According to HSE06, wolframite-type gallium tantalate in P2/c, no. 13 (biaxial ε∥ = +3%, (001) plane) has a maximum first-shell Ga–neighbour separation r_max of 2.151 Å and a strain component in the direction normal to (001) of -2.342 %.
According to r²SCAN, tetragonal ZrTiPd2 in P4/mmm, no. 123 has a volume of 17.0 Å³ per atom.